Relaxed structures from a DFT study of the reaction Mo((CH3)3CN)2(N(CH3)2)2* → Mo((CH3)3CN)(N(CH3)2)2* + (CH3)3CN* on Mo(110) precovered with 9.1 CO per nm²

They can include metastable forms and reference structures, such as a clean host or a free molecule. Learned potentials proposed many of the starting structures, and made any amorphous part.

A slab (C16Mo100O16), relaxed in rev-vdW-DF2 with the first 50 atoms held:
132
Lattice="13.6343 0 0 -4.5448 12.8545 0 0 0 30" pbc="T T F"
Mo 0 0 6
Mo 2.727 0 6
Mo 5.454 0 6
Mo 8.181 0 6
Mo 10.907 0 6
Mo -0.909 2.571 6
Mo 1.818 2.571 6
Mo 4.545 2.571 6
Mo 7.272 2.571 6
Mo 9.998 2.571 6
Mo -1.818 5.142 6
Mo 0.909 5.142 6
Mo 3.636 5.142 6
Mo 6.363 5.142 6
Mo 9.089 5.142 6
Mo -2.727 7.713 6
Mo 0 7.713 6
Mo 2.727 7.713 6
Mo 5.454 7.713 6
Mo 8.181 7.713 6
Mo -3.636 10.284 6
Mo -0.909 10.284 6
Mo 1.818 10.284 6
Mo 4.545 10.284 6
Mo 7.272 10.284 6
Mo 0.909 1.286 8.226
Mo 3.636 1.286 8.226
Mo 6.363 1.286 8.226
Mo 9.089 1.286 8.226
Mo 11.816 1.286 8.226
Mo 0 3.856 8.226
Mo 2.727 3.856 8.226
Mo 5.454 3.856 8.226
Mo 8.181 3.856 8.226
Mo 10.907 3.856 8.226
Mo -0.909 6.427 8.226
Mo 1.818 6.427 8.226
Mo 4.545 6.427 8.226
Mo 7.272 6.427 8.226
Mo 9.999 6.427 8.226
Mo -1.818 8.998 8.226
Mo 0.909 8.998 8.226
Mo 3.636 8.998 8.226
Mo 6.363 8.998 8.226
Mo 9.089 8.998 8.226
Mo -2.727 11.569 8.226
Mo 0 11.569 8.226
Mo 2.727 11.569 8.226
Mo 5.454 11.569 8.226
Mo 8.181 11.569 8.226
Mo 4.527 2.534 10.432
Mo 10.03 2.617 10.412
Mo -1.804 5.132 10.44
Mo 6.365 5.122 10.441
Mo 0.924 5.157 10.417
Mo 9.098 5.152 10.448
Mo 0.002 7.717 10.428
Mo 10.899 7.706 10.434
Mo 8.175 7.762 10.409
Mo -0.903 10.275 10.445
Mo 1.797 10.265 10.427
Mo 9.046 12.851 10.398
Mo 8.21 0.014 10.468
Mo 10.893 0.014 10.473
Mo -0.897 2.567 10.453
Mo 1.808 2.581 10.452
Mo 7.28 2.568 10.465
Mo 3.644 5.137 10.475
Mo 2.73 7.71 10.455
Mo 5.431 7.702 10.462
Mo -3.634 10.313 10.455
Mo 4.531 10.302 10.48
Mo 7.233 10.305 10.462
Mo -1.823 12.848 10.481
Mo 0.933 12.838 10.472
Mo 7.341 6.49 12.529
Mo 0.913 1.301 12.616
Mo 11.85 1.331 12.634
Mo 9.138 1.508 12.586
Mo 2.672 3.801 12.621
Mo 5.502 3.755 12.565
Mo 10.872 3.921 12.578
Mo -0.937 6.393 12.638
Mo 10.037 6.418 12.584
Mo -2.77 11.572 12.586
Mo 3.734 1.283 12.654
Mo 6.436 1.265 12.668
Mo -0.075 3.839 12.714
Mo 8.216 3.916 12.718
Mo 4.561 6.332 12.675
Mo 1.805 6.356 12.679
Mo 0.875 8.918 12.688
Mo 3.655 8.912 12.708
Mo -1.824 9.02 12.675
Mo 6.357 8.989 12.681
Mo 9.095 9.001 12.668
Mo 2.671 11.411 12.71
Mo 8.171 11.607 12.696
Mo -0.033 11.585 12.793
Mo 5.457 11.673 12.827
C 7.876 0.233 13.808
C 6.76 4.937 13.853
C 2.055 2.112 14.003
C 12.595 2.8 14.132
O 9.091 0.296 14.334
O 5.528 5.074 14.32
C 9.966 8.118 14.278
C -1.219 12.296 14.32
C 2.45 5.521 14.414
C 4.381 8.066 14.409
C 7.179 8.289 14.398
C 3.511 10.583 14.423
C 9.187 11.164 14.398
O 3.1 2.548 14.546
C 1.503 8.242 14.504
C 6.435 11.141 14.54
C -0.718 5.921 14.615
C -1.164 9.053 14.604
C 0.882 11.166 14.568
O 11.988 2.06 14.893
O 10.131 7.607 15.328
O -1.587 12.53 15.41
O 2.691 5.238 15.52
O 4.562 7.75 15.518
O 7.373 7.982 15.509
O 9.561 11.015 15.495
O 1.659 8.086 15.647
O 3.732 10.534 15.569
O 6.613 10.997 15.681
O 1.066 11.096 15.713
O -0.642 5.756 15.757
O -1.039 9.098 15.753
